First-principles data

compound, system, method, remark, result
an isolated pair of neutral Be and P atoms, "lowest electronic state found, relative to the separate atoms", scalar-relativistic MP2, not checked against measurements, interatomic potential at 1.3 Å 6.070 eV; interatomic potential at 1.4 Å 3.402 eV; interatomic potential at 1.5 Å 1.375 eV; interatomic potential at 1.6 Å 0.116 eV; interatomic potential at 1.8 Å -0.781 eV
B + Mg system (two neutral atoms in free space), "lowest state found, referenced to the free atoms", scalar-relativistic LDA, not checked against measurements, interatomic potential at 0.7 Å 68.37 eV; interatomic potential at 0.8 Å 44.53 eV; interatomic potential at 0.9 Å 30.64 eV; interatomic potential at 1 Å 21.89 eV; interatomic potential at 1.1 Å 15.82 eV; interatomic potential at 1.2 Å 11.26 eV
Be + Na system (two neutral atoms in free space), "lowest state found, referenced to the free atoms", scalar-relativistic LDA, not checked against measurements, interatomic potential at 0.6 Å 90.07 eV; interatomic potential at 0.7 Å 53.49 eV; interatomic potential at 0.8 Å 33.10 eV; interatomic potential at 0.9 Å 21.58 eV; interatomic potential at 1 Å 14.87 eV; interatomic potential at 1.1 Å 10.79 eV
Na + Zn system (two neutral atoms in free space), "lowest state found, referenced to the free atoms", scalar-relativistic CCSD(T), not checked against measurements, interatomic potential at 2.8 Å 0.077 eV
Kr + Pb system (two neutral atoms in free space), "lowest state found, referenced to the free atoms", scalar-relativistic r²SCAN, "not checked against measurements; lacks spin-orbit coupling, which matters here", interatomic potential at 1.1 Å 177.0 eV; interatomic potential at 1.2 Å 118.7 eV; interatomic potential at 1.3 Å 81.09 eV; interatomic potential at 1.4 Å 56.07 eV; interatomic potential at 1.5 Å 39.04 eV; interatomic potential at 1.6 Å 27.29 eV
an isolated pair of neutral Cs and Pt atoms, "lowest electronic state found, relative to the separate atoms", scalar-relativistic ωB97M-V, not checked against measurements, interatomic potential at 0.9 Å 550.3 eV; interatomic potential at 1 Å 345.6 eV; interatomic potential at 1.1 Å 217.7 eV
F + Pb system (two neutral atoms in free space), "lowest state found, referenced to the free atoms", scalar-relativistic MP2, "not checked against measurements; lacks spin-orbit coupling, which matters here", interatomic potential at 1.5 Å 2.722 eV; interatomic potential at 1.6 Å -0.772 eV; interatomic potential at 1.8 Å -4.010 eV
Ne + Sc system (two neutral atoms in free space), "lowest state found, referenced to the free atoms", scalar-relativistic Hartree-Fock, not checked against measurements, interatomic potential at 0.4 Å 971.8 eV; interatomic potential at 0.45 Å 715.9 eV; interatomic potential at 0.5 Å 522.1 eV; interatomic potential at 0.6 Å 287.0 eV; interatomic potential at 0.7 Å 169.3 eV; interatomic potential at 0.8 Å 106.9 eV